Simulation summary

* monoclinic HfO2 (P2_1/c), Sn-Li pair (Sn(Hf)–Li(i)), charge -1, atom: O with 1 Li at 1.93 Å and 3 Hf at 2.14 to 2.25 Å, 1.9 Å from the defect: r2SCAN ΔSCF (remark: such values missed their lab check) O 1s core-level shift relative to the same site in the perfect crystal -0.74 eV, O 1s core-level shift with respect to the site-averaged pristine bulk value -0.50 eV, initial-state component of the oxygen 1s XPS chemical shift, referenced to the same crystallographic site in the defect-free host -0.61 eV, screening contribution to the O 1s binding-energy shift with respect to the corresponding site in the pristine crystal -0.13 eV
* SiO2/Si(111) (model 2), O atom (bonded to 2 Si at 1.61 to 1.63 Å with an angle of 142°; 3.0 Å from the defect's centre; 1.3 Å into the amorphous SiO2 from the interface) at a Si dangling bond (backed by three O) (charge 0; spin moment 1 μB; 1.2 Å into the amorphous SiO2 from the interface) in a stack: r2SCAN ΔSCF on HSE06 geometries (remark: atoms' shifts narrowly missed their lab check; one small model of the interface; the mean of any spin-split line) core-level shift (CLS) of O 1s from its mean binding energy inside the pristine (defect-free) amorphous SiO2 -0.73 eV
* amorphous 10:1:1 indium-gallium-zinc oxide, hydroxyl's O at interstitial H (charge +1): r2SCAN ΔSCF (remark: a learned potential made the glass; without the cell's charged background, about 0.2 eV higher per unit of positive charge; some sites aren't minima in HSE06; some sites include a lasting rearrangement of the glass) O 1s ⟨ΔEb⟩ over 28 sites (zero at the mean O binding energy of the film without defects) 1.55 eV, shift in O 1s core-electron binding energy (ΔCEBE) from the O average of the film without defects, minimum of 28 sites 0.79 eV, highest O 1s core-level shift among 28 sites, relative to the mean O 1s binding energy of the defect-free film 2.32 eV, O 1s ⟨ΔEb⟩ over the 6 sites with bonds to 2 In (zero at the mean O binding energy of the film without defects) 1.46 eV, ΔEB(O 1s) averaged over the 7 sites with a first coordination shell of 2 In and 1 Zn, measured from the mean O value in the film without defects 1.61 eV, O 1s ⟨ΔEb⟩ over the 13 sites with bonds to 3 In (zero at the mean O binding energy of the film without defects) 1.61 eV
* amorphous SiO2 on amorphous InGaZnO4 (model 2), O atom (bonded to 1 H at 0.98 Å, 1 In at 2.06 Å and 1 Ga at 2.12 Å; bonded to the added H; 1.6 Å into the amorphous InGaZnO4 from the interface) at a Ga vacancy with added H (charge +2; spin moment 2 μB; 2.2 Å into the amorphous InGaZnO4 from the interface) in a stack: r2SCAN ΔSCF on HSE06 geometries (remark: atoms' shifts narrowly missed their lab check; one small model of the interface; the mean of any spin-split line; includes a wider rearrangement of the stack; atoms move off their sites) core-level shift (CLS) of O 1s from its mean binding energy inside the pristine (defect-free) amorphous InGaZnO4 2.19 eV
* amorphous Ga-Zn-O with Ga:Zn = 1:5, O atom (neighbours Ga at 1.85 Å (which has 4 O), Zn at 1.94 Å (4 O), Zn at 1.99 Å (4 O); 2.36 Å from the defect) at an O vacancy (charge +2; the missing O was bonded to 1 Ga and 2 Zn; nearest metals Zn at 2.0 Å, Zn at 2.7 Å, Ga at 2.7 Å, Zn at 2.8 Å and Zn at 3.0 Å): LAK ΔSCF on r2SCAN geometries (remark: not checked against measurements; a learned potential made the glass; includes a lasting rearrangement of the glass; without the cell's charged background, about 0.2 eV higher per unit of positive charge) oxygen 1s core-level binding energy minus its mean value in the film without defects 0.08 eV
* clean Cu(111) surface, O atom (bonded to C and Ti) of intact adsorbed Ti(OiPr)4, coverage 0.67 per nm²: PBEsol ΔSCF on r2SCAN+rVV10 geometries (remark: not checked against measurements; the hole is probably overscreened in this small cell; a charge-transfer final state, so the main line may lie higher) core-level O 1s binding-energy shift (relative to O bonded to C and Ti in gaseous Ti(OiPr)4, after adding the adsorbate-free surface's work function) 0.86 eV
* SiO2 on polar-face GaN, O atom (bonded to 4 Ga at 1.97 to 2.19 Å; 0.2 Å from the defect's centre; 1.4 Å into the GaN from the interface at the Ga face (0001) of GaN) at an N vacancy (charge 0; spin moment 1 μB; 1.3 Å into the GaN from the interface at the Ga face (0001) of GaN) in a stack: HSE06 ΔSCF (remark: atoms' shifts narrowly missed their lab check; one small model of the interface; the mean of any spin-split line; atoms move off their sites) EB(O 1s, with defect) − EB(O 1s, same atom without defect) 1.28 eV
* a-Al2O3 functionalized with OH at 7.2 groups/nm², O atom (bonded to C and Hf; O-C 1.42 Å, O-Hf 1.94 Å) of intact adsorbed Hf(OtBu)4, coverage 0.45 per nm²: r2SCAN ΔSCF on r2SCAN+rVV10 geometries (remark: not checked against measurements; one small patch, and a learned potential made the glass; the surface is metastable, as it has a lower form; partly dissociated, with a bond stretched by over 18%; a bond of the surface opens) core-level O 1s binding-energy shift (relative to O bonded to C and Hf in gaseous Hf(OtBu)4) -0.21 eV, initial-state part of the O 1s shift (relative to O bonded to C and Hf in gaseous Hf(OtBu)4) 0.47 eV, final-state (screening) part of the O 1s shift (relative to O bonded to C and Hf in gaseous Hf(OtBu)4) -0.68 eV